DFT results

At the optB88-vdW//rev-vdW-DF2 level, the surface reaction BH3(ads) + F(ads) → BH2(ads) + HF(ads) on Mo(110) (remark: the same calculation in rev-vdW-DF2 missed its lab check) shows an E_a relative to separately adsorbed reactants of 1.84 eV. According to LAK on r2SCAN geometries, an O atom (bonded to 1 In, 1 Ga and 2 Zn; 2.65 Å from the defect) at an O vacancy holding one H (charge -1; as H on metal; the missing O was bonded to 1 In, 2 Ga and 1 Zn; nearest metals Ga at 1.3 Å, In at 1.7 Å, Zn at 2.7 Å, Ga at 3.1 Å and Zn at 3.3 Å) in non-crystalline In–Ga–Zn oxide with [In]:[Ga]:[Zn] = 2:1:3 (remark: such values missed their lab check; a learned potential made the glass; metals trap two of the electrons, and in HSE06 such forms are almost never as stable as charge +1; the sign means little, as η is near 1) has a ¹⁷O quadrupole coupling C_Q (eQV_zz/h) of -3.07 MHz.